ordered Mg0.25Cd0.75Se0.5Te0.5 (space group Cmm2, orthorhombic) by r2SCAN → calculated widest DOS gap near the Fermi level E_F 1.354 eV, calculated E_LUMO − E_HOMO 1.354 eV
AlHO4Sr3 (space group I4/mcm, tetragonal) by HSEsol → calculated widest DOS gap near the Fermi level E_F 5.894 eV, calculated E_LUMO − E_HOMO 5.894 eV
C4HgN4Rb2 (space group Fd-3m, cubic) by vdW-DF-cx → calculated widest DOS gap near the Fermi level E_F 6.207 eV, calculated E_LUMO − E_HOMO 6.207 eV
beta-As2Te3 (space group R-3m) by r²SCAN+D3(BJ) → calculated widest DOS gap near the Fermi level E_F 0.313 eV, calculated E_LUMO − E_HOMO 0.313 eV [experiment: As2Te3 (monoclinic, C2/m): band gap 1.0 eV (0 K)]